formula, symmetry, case, method, ionization potential (IP) [eV]
PdTe2, Pa-3, "(001) surface, 6.8 Å film", PBE, 4.87